Computed values

Formula  Space group  Theory  Result  experimental value
BaAg2PdF6  C2/m  r2SCAN  electrons per atom (filled shells, F 2p) 5.7; band centre from the valence band top (filled shells, F 2p) -4.08 eV  -
iron vanadium selenide (Fe2VSe3)  P21/m  r²SCAN+rVV10  electrons per atom (filled shells, Fe 3d) 6.6; band centre from the valence band top (filled shells, Fe 3d) -3.23 eV; electrons per atom (filled shells, V 3d) 3.9; band centre from the valence band top (filled shells, V 3d) -2.04 eV; electrons per atom (filled shells, Se 4p) 4.6; band centre from the valence band top (filled shells, Se 4p) -3.69 eV  -
Ba2In15Bi2  R-3m  r2SCAN  field gradient Vzz (Ba) -0.69 ×10²¹ V/m²; field gradient's asymmetry (Ba) 0.00; quadrupole coupling size (Ba) 3.95 MHz; highest NQR line (Ba) 1.97 MHz; field gradient Vzz (Bi) -47.7 ×10²¹ V/m²; field gradient's asymmetry (Bi) 0.00  -
Nb2NiSe4  C2/m  r2SCAN  plasma frequency 1.52 eV; rms Fermi velocity 1.88 ×10⁵ m/s; resistivity times mean free path 44.7 ×10⁻¹⁶ Ω m²; lowest plasma frequency 1.16 eV; highest plasma frequency 1.92 eV; resistivity times mean free path along best axis 27.9 ×10⁻¹⁶ Ω m²  -
Ba3Mn2TiO9  P63/mmc  HSE06  theoretical least direct gap 3.56 eV  -
Ac2BrF5  Immm  r2SCAN  volume 20.0 Å³/atom  -
Cs2SmYS4  P2/m  r²SCAN+rVV10  volume 29.3 Å³/atom  -
platinum oxide (PtO2)  R-3m  r²SCAN+rVV10  energy above hull 74 meV/atom; cohesive energy 4.54 eV/atom; density 10.85 g/cm³; formation energy with spin-orbit coupling -0.624 eV/atom  PtO2 (phase not stated): density 10200 kg/m³, or 10.2 g/cm³ (298 K), formation enthalpy -133.98 kJ/mol (298 K)
potassium lanthanum plutonium sulfide (K3LaPu2S6)  C2/m  r²SCAN+rVV10 shifted to the HSE06 gap  theoretical onset above band gap 0.55 eV; onset of direct absorption at 10 per μm 3.67 eV; direct absorption at 589 nm 0.00 per μm; efficiency of an ideal solar cell 0.5 μm thick by direct absorption 7.3 %  -
potassium lithium zirconium telluride (KLiZrTe3)  P21/m  r²SCAN+rVV10  field gradient Vzz (K) -0.40 ×10²¹ V/m²; field gradient's asymmetry (K) 0.84; quadrupole coupling size (K) 0.587 MHz; highest NQR line (K) 0.326 MHz; field gradient Vzz (Li) 0.02 ×10²¹ V/m²; field gradient's asymmetry (Li) 0.22  -
CaAu11Ga  C2/m  r2SCAN  colour CIELAB (L*) 84; colour CIELAB (a*) 1; colour CIELAB (b*) 14; colour CIELAB (C*) 14  -
intermetallic Sr2Rh5Cu5  Pmmm  r2SCAN  mean Bader basin volume (Sr) 16.9 Å³; mean Bader basin volume (Rh) 19.1 Å³; mean Bader basin volume (Cu) 13.5 Å³  -
magnesium mercury selenide (MgHgSe2)  Cm  r²SCAN+rVV10 shifted to the HSE06 gap  refractive index at long wavelengths 2.76; electronic permittivity 7.60; refractive index at 589 nm 3.16; birefringence at long wavelengths 0.819; birefringence at 589 nm 1.225; onset of direct absorption at 1 per μm 1.67 eV  -
intermetallic W2CoIr9  P4/mmm  r2SCAN  mean Bader charge (W) 1.38 e; mean Bader charge (Co) 0.64 e; mean Bader charge (Ir) -0.38 e  -
potassium uranium plutonium oxide (K4U3PuO12)  C2/m  r²SCAN+U  energy above hull 26 meV/atom; density 6.77 g/cm³  -
potassium mercury protactinium iodide (K2HgPaI6)  R3  r²SCAN+rVV10  energy above hull 96 meV/atom; cohesive energy 3.01 eV/atom; density 4.37 g/cm³; formation energy with spin-orbit coupling -1.170 eV/atom  -
sodium thallium protactinium selenide (NaTl2PaSe4)  P2/m  r²SCAN+rVV10  energy above hull 0.0 meV/atom; cohesive energy 4.07 eV/atom; density 7.07 g/cm³; formation energy with spin-orbit coupling -1.108 eV/atom  -
Rb6(PF6)F6  R-3  HSE06  theoretical least direct gap 0.12 eV  -
intermetallic FeZn6  Fm-3m  r2SCAN  theoretical band gap 0.00 eV  -
PtAt2Br2  Cmmm  r²SCAN+rVV10  electron density of states mass 0.82 m_e; effective density of conduction states at 300 K 1.9e+19 per cm³; distance to the next conduction band 0.58 eV; hole mass 1.8 m_e; hole density of states mass 2.9 m_e; effective density of valence states at 300 K 1.2e+20 per cm³  -
intermetallic TiV2Co9  P4/mmm  r2SCAN  formation energy -0.08 eV/atom  -
calcium platinum antimonide (CaPt5Sb)  R-3  r2SCAN  interband ε2 (3 eV) 14; interband ε2 (5 eV) 6.2  -
Sc2MgPt4Ga  P4/mmm  r2SCAN  volume 16.3 Å³/atom  -
intermetallic SrHfRh2  P4/mmm  r2SCAN  field gradient Vzz (Sr) -9.50 ×10²¹ V/m²; field gradient's asymmetry (Sr) 0.00; quadrupole coupling size (Sr) 70.1 MHz; highest NQR line (Sr) 11.7 MHz; field gradient Vzz (Hf) 3.02 ×10²¹ V/m²; field gradient's asymmetry (Hf) 0.00  -
potassium strontium copper chloride (K2SrCu2Cl6)  C2/m  r²SCAN+rVV10  nearest neighbours (Cu–Cl) 2.21 Å; nearest neighbours (Sr–Cl) 2.85 Å; nearest neighbours (K–Cl) 3.10 Å  -
Ti3CN2  Immm  r2SCAN  states at the Fermi level per eV per atom of its element (Ti 3d) 0.59; states at the Fermi level per eV per atom of its element (C 2p) 0.099; states at the Fermi level per eV per atom of its element (N 2p) 0.11  -
intermetallic YCu4In8  I4/mmm  r2SCAN  states at the Fermi level per eV per atom of its element (Y 4d) 0.66; states at the Fermi level per eV per atom of its element (Cu 3d) 0.090; states at the Fermi level per eV per atom of its element (In 5s) 0.13; states at the Fermi level per eV per atom of its element (In 5p) 0.22  -
thorium tantalum oxide (Th2Ta2O9)  C2221  r²SCAN shifted to the HSE06 gap  refractive index at long wavelengths 2.15; electronic permittivity 4.63; refractive index at 589 nm 2.20; birefringence at long wavelengths 0.040; birefringence at 589 nm 0.042; Abbe number 34  -
CaLaAg  P-62m  r2SCAN  magnetisation 0.099 T; spin polarisation at Fermi level -21 %  -
rubidium tungsten oxide (Rb2W2O7)  Pbam  r2SCAN  electron mass (along c) 0.55 m_e; electron mass (along a) 4.5 m_e; electron mass (along b) 25 m_e  -
lithium copper cobalt fluoride (LiCuCoF6)  P42nm  r²SCAN+U shifted to the HSE06 gap  onset of direct absorption at 1 per μm 2.92 eV; theoretical onset above band gap 0.00 eV; onset of direct absorption at 10 per μm 2.92 eV; direct absorption at 589 nm 0.00 per μm; efficiency of an ideal solar cell 0.5 μm thick by direct absorption 4.7 %  -
Ba2CaPt4Sb3  P-4m2  r²SCAN+rVV10  colour CIELAB (L*) 72; colour CIELAB (a*) 7; colour CIELAB (b*) 9; colour CIELAB (C*) 12  -